DFT results

crystal  functional  remark  result
Cu/Cu(111), single adatom at an A-type step with alternating Cu and Ru edge atoms  r²SCAN+rVV10  this method missed its lab check on barriers; the added element's arrangement is assumed  terrace hopping barrier, upper terrace 0.098 eV; diffusion barrier for hopping along the lower step edge 0.361 eV; step-edge crossing barrier for a downward hop, referenced to the adatom at the upper edge 0.446 eV; ΔEES for the hopping mechanism, ETS(descent) − ETS(terrace) 0.281 eV; step-descent barrier by exchange, from the upper step edge 0.064 eV; EES (exchange), descent saddle relative to terrace saddle -0.102 eV
Rh/Rh(111), single adatom at an A-type step with alternating Rh and Mg edge atoms  r²SCAN+rVV10  this method missed its lab check on barriers; the adatom is metastable, as it's lower once it enters or rearranges the surface; the slab's magnetism may be an artefact; the added element's arrangement is assumed  terrace hopping barrier, upper terrace 0.237 eV; diffusion barrier for hopping along the lower step edge 0.825 eV; ΔEES for the hopping mechanism, ETS(descent) − ETS(terrace) 0.873 eV; EES (exchange), descent saddle relative to terrace saddle -0.060 eV
a single Ir adatom at a B step (with a triangular microfacet), with Sn in every second site of its edge, of Ir(111)  RPBE  the same calculation in r2SCAN+rVV10 missed its lab check on barriers; the adatom is metastable, as it's lower once it enters or rearranges the surface; the added element's arrangement is assumed  terrace hopping barrier, upper terrace 0.306 eV; diffusion barrier for hopping along the lower step edge 0.792 eV; step-edge crossing barrier for a downward hop, referenced to the adatom at the upper edge 0.798 eV; ΔEES for the hopping mechanism, ETS(descent) − ETS(terrace) 0.420 eV; step-descent barrier by exchange, from the upper step edge 0.287 eV; EES (exchange), descent saddle relative to terrace saddle -0.091 eV
Al monomer at an A step (square microfacet) on Ru(0001)  PBEsol  the same calculation in r2SCAN+rVV10 missed its lab check on barriers  terrace hopping barrier, upper terrace 0.192 eV; diffusion barrier for hopping along the lower step edge 0.658 eV; step-edge crossing barrier for a downward hop, referenced to the adatom at the upper edge 0.351 eV; ΔEES for the hopping mechanism, ETS(descent) − ETS(terrace) 0.397 eV; step-descent barrier by exchange, from the upper step edge 0.596 eV; EES (exchange), descent saddle relative to terrace saddle 0.642 eV
single Ta adatom at a close-packed step on the Mo(110) surface  RPBE  the same calculation in r2SCAN+rVV10 missed its lab check on barriers  terrace hopping barrier, upper terrace 0.527 eV; diffusion barrier for hopping along the lower step edge 0.608 eV; step-edge crossing barrier for a downward hop, referenced to the adatom at the upper edge 1.595 eV; ΔEES for the hopping mechanism, ETS(descent) − ETS(terrace) 1.463 eV; step-descent barrier by exchange, from the upper step edge 0.681 eV; EES (exchange), descent saddle relative to terrace saddle 0.548 eV
a single Al adatom at an A step (with a square microfacet), with Si in every second site of its edge, of Al(111)  PBEsol  the same calculation in r2SCAN+rVV10 missed its lab check on barriers; the adatom is metastable, as it's lower once it enters or rearranges the surface; the added element's arrangement is assumed  terrace hopping barrier, upper terrace 0.053 eV; diffusion barrier for hopping along the lower step edge 0.436 eV; step-edge crossing barrier for a downward hop, referenced to the adatom at the upper edge 0.359 eV; ΔEES for the hopping mechanism, ETS(descent) − ETS(terrace) 0.131 eV; step-descent barrier by exchange, from the upper step edge 0.013 eV; EES (exchange), descent saddle relative to terrace saddle -0.214 eV
a single Co adatom at a B step (with a triangular microfacet) of Pt(111)  RPBE  the same calculation in r2SCAN+rVV10 missed its lab check on barriers  terrace hopping barrier, upper terrace 0.206 eV; diffusion barrier for hopping along the lower step edge 0.203 eV; step-edge crossing barrier for a downward hop, referenced to the adatom at the upper edge 0.414 eV; ΔEES for the hopping mechanism, ETS(descent) − ETS(terrace) 0.223 eV; step-descent barrier by exchange, from the upper step edge 0.472 eV; EES (exchange), descent saddle relative to terrace saddle 0.281 eV
single Ru adatom at a close-packed step of fcc Co(100)  r²SCAN+rVV10  this method missed its lab check on barriers; the adatom is metastable, as it's lower once it enters or rearranges the surface  terrace hopping barrier, upper terrace 0.770 eV; diffusion barrier for hopping along the lower step edge 0.311 eV; step-edge crossing barrier for a downward hop, referenced to the adatom at the upper edge 1.225 eV; ΔEES for the hopping mechanism, ETS(descent) − ETS(terrace) 0.447 eV; step-descent barrier by exchange, from the upper step edge 0.661 eV; EES (exchange), descent saddle relative to terrace saddle -0.117 eV